Calculated properties

Calculations on monoclinic ZrSiC$_{2}$ (Cm, #8) with PET-OMat-S (machine-learned potential) yield a volume of 12 Å³ per atom. Calculations on monoclinic ZrTiSn$_{2}$S$_{8}$ (P2/m, #10) with DFT-r2SCAN yield a density of states within about 0.4 eV of the Fermi level of 0.100 states/eV per atom. With DFT-PBE, we obtain for trigonal BaAlSiH (P3m1, #156) a volume of 21 Å³ per atom. With PET-OMat-S (machine-learned potential), we obtain for rhombohedral Cu$_{2}$PI (R$\bar{3}$m, #166) an elastic constant C44 of 14.20 GPa, a Poisson's ratio (Hill average) of 0.352, a longitudinal speed of sound in a polycrystal of 3.669 km/s, a transverse speed of sound in a polycrystal of 1.753 km/s and an elastic Debye temperature of 222.7 K. Calculations on monoclinic Co$_{5}$Pd$_{2}$ (C2/m, #12) with MACE-MPA-0 (machine-learned potential) yield a lowest optical phonon at the zone centre (negative if imaginary) of 93.25 cm⁻¹. Calculations on a 2D form of aluminum monoselenide with DFT-r2SCAN yield an ionization potential of 5.3 eV. Calculations on CrFe2Ni (P4mm) with DFT-PBEsol yield a computed band gap of 0.0 eV. With PET-OMat-S (machine-learned potential), we obtain for trigonal ordered Hf$_{0.5}$Zr$_{0.5}$N (P$\bar{3}$m1, #164) (P$\bar{3}$m1 atomic arrangement with 38% mixed pairs) a bulk modulus of 237 GPa.